Simulation summary

GeAs2Se4 [R-3m, #166], vanadium substitutional on As by r2SCAN+rVV10, against HSE06's band edges -> donor depth below Ec 0.77 eV, acceptor ionization energy 0.33 eV
Bi2Al4O9 [Pbam, #55], Be_Al by r2SCAN, against HSE06's band edges -> donor depth below Ec 3.65 eV
ScGa3N4 [Cm, #8], Ag_i by a hydrogen-like model (on r2SCAN's band mass) (remark: a hydrogen-like estimate) -> donor depth below Ec 0.02 eV
rock-salt PbSe [Fm-3m], interstitial Ni by r2SCAN+rVV10, against HSE06's band edges -> donor depth below Ec 0.33 eV, trap depth of the deepest defect level, relative to the nearest band edge 0.33 eV